r2SCAN meta-GGA gives gold interstitial in amorphous Si3N4 (net charge 0, mean of per-cell minimum-energy sites) (remark: this method missed its lab check; a learned potential made the glass; the guest binds to a flaw of the glass in some cells) a separation of the gold atom from its closest neighbor of 2.21 angstrom.
r2SCAN meta-GGA gives Au_Ge at the 30° Shockley partial in Ge (Fd-3m) (Burgers vector 1/6⟨112⟩, line along ⟨110⟩, glide plane (111), core structure: glide set, with its core atoms paired along the line, one defect per 16.1 Å of line) a dNN(Au) at the dislocation core, q = -1 of 2.47 angstrom, a net atomic charge of Au at the dislocation core from Löwdin population analysis, charge state -1 of 0.69 e, a distance of the lowest-energy site from the dislocation core centre, charge state -1 of 2.1 angstrom and an excess Voronoi volume, in the undecorated dislocation core, of the lowest-energy site for defect charge -1 of 8.5 %.